First-principles data

orthorhombic YCrO3 by Meep, on r2SCAN with the gap of HSE06 => wire-grid extinction ratio at 193 nm 11.0 dB, wire-grid transmittance at 193 nm 45 %
tetragonal strontium gallium niobium oxide Sr2GaNbO6 (I4/m), gap: HSE06, wavelength: 193, period: 100, width: 30, height: 200 by Meep, on r2SCAN+U with the gap of HSE06 => wire-grid extinction ratio at 193 nm 55.2 dB, wire-grid transmittance at 193 nm 19 %
cubic perovskite RbMnF3 by Meep, on r2SCAN+rVV10 with the gap of HSE06 => wire-grid extinction ratio at 193 nm 0.5 dB, wire-grid transmittance at 193 nm 93 %
hexagonal Ca3Cu8Sn4 intermetallic (P63mc) by Meep, on r2SCAN => wire-grid extinction ratio at 193 nm 13.1 dB, wire-grid transmittance at 193 nm 26 %
ScFe3Si2 (Pmmn), gap: HSE06, wavelength: 193, period: 100, width: 30, height: 150 by Meep, on r2SCAN => wire-grid extinction ratio at 193 nm 22.5 dB, wire-grid transmittance at 193 nm 29 %
monoclinic BaSc2Si3O10 (P21/m) by Meep, on r2SCAN with the gap of HSE06 => wire-grid extinction ratio at 193 nm 0.0 dB, wire-grid transmittance at 193 nm 96 %
rock salt TiC by Meep, on r2SCAN+rVV10 => wire-grid extinction ratio at 193 nm 20.0 dB, wire-grid transmittance at 193 nm 31 %
Na2Er2B2SeO10 (P21/c) by Meep, on r2SCAN with the gap of HSE06 => wire-grid extinction ratio at 193 nm 3.5 dB, wire-grid transmittance at 193 nm 76 %
rhombohedral calcium aluminum germanide Ca10Al6Ge9 (R-3m) by Meep, on r2SCAN with the gap of HSE06 => wire-grid extinction ratio at 193 nm 12.0 dB, wire-grid transmittance at 193 nm 27 %
B1 SrO by Meep, on r2SCAN with the gap of HSE06 => wire-grid extinction ratio at 193 nm 12.5 dB, wire-grid transmittance at 193 nm 49 %
spinel AlV2O4 (Fd-3m) by Meep, on r2SCAN => wire-grid extinction ratio at 193 nm 9.7 dB, wire-grid transmittance at 193 nm 46 %
hexagonal titanium silver carbide Ti2AgC (P63/mmc) by Meep, on r2SCAN => wire-grid extinction ratio at 193 nm 19.6 dB, wire-grid transmittance at 193 nm 31 %
O3-NaCrO2 (R-3m) by Meep, on r2SCAN+U with the gap of HSE06 => wire-grid extinction ratio at 193 nm 7.6 dB, wire-grid transmittance at 193 nm 56 %
tetragonal calcium iron silicide CaFe2Si2 (I4/mmm), gap: HSE06, wavelength: 193, period: 100, width: 30, height: 150 by Meep, on r2SCAN => wire-grid extinction ratio at 193 nm 24.0 dB, wire-grid transmittance at 193 nm 28 %
MnAl12 (Im-3) by Meep, on r2SCAN => wire-grid extinction ratio at 193 nm 6.8 dB, wire-grid transmittance at 193 nm 26 %
zinc blende MgSe, gap: HSE06, wavelength: 193, period: 100, width: 30, height: 150 by an index that was given by hand (remark: with an index that was given by hand) => wire-grid extinction ratio at 193 nm 31.8 dB, wire-grid transmittance at 193 nm 24 %, film's refractive index n at 193 nm 2.74, film's extinction coefficient k at 193 nm 1.79
triclinic V2Si2O7 (P-1) by Meep, on r2SCAN with the gap of HSE06 => wire-grid extinction ratio at 193 nm 5.7 dB, wire-grid transmittance at 193 nm 69 %
orthorhombic molybdenum manganese boride MoMn2B4 (Immm) by Meep, on r2SCAN => wire-grid extinction ratio at 193 nm 26.6 dB, wire-grid transmittance at 193 nm 30 %
orthorhombic Sr2Pd3Bi5 intermetallic (Ibam) by Meep, on r2SCAN+rVV10 => wire-grid extinction ratio at 193 nm 13.9 dB, wire-grid transmittance at 193 nm 27 %
trigonal Sc3RhZn2 intermetallic (P-3m1) by Meep, on r2SCAN => wire-grid extinction ratio at 193 nm 15.9 dB, wire-grid transmittance at 193 nm 29 %
cubic nickel oxide NiO (Fm-3m), gap: own, wavelength: 193, period: 100, width: 30, height: 150 by Meep, on r2SCAN+rVV10 => wire-grid extinction ratio at 193 nm 15.2 dB, wire-grid transmittance at 193 nm 41 %
3R-CaGe2 (R-3m) by Meep, on r2SCAN => wire-grid extinction ratio at 193 nm 11.6 dB, wire-grid transmittance at 193 nm 27 %
cubic ruthenium silicide Ru3Si (Fm-3m) by Meep, on r2SCAN => wire-grid extinction ratio at 193 nm 19.4 dB, wire-grid transmittance at 193 nm 30 %
hexagonal LuIrSn intermetallic (P-62m), gap: HSE06, wavelength: 193, period: 100, width: 30, height: 150 by Meep, on r2SCAN => wire-grid extinction ratio at 193 nm 19.2 dB, wire-grid transmittance at 193 nm 30 %